Calculated properties

HISS run on missing oxygen atom near the interface of o-HfO₂(100) on a-SiO₂, z = 4.4 Å into a-SiO₂ (z = 0 at interface 1), bonding neighbors: 2 Si (remark: one site in one model; a metastable level in HSE06; not converged with the cell's size; the same calculation in HSE06 missed its lab check) finished: transition level above valence band of orthorhombic HfO2 (+2/+1) = 4.93 eV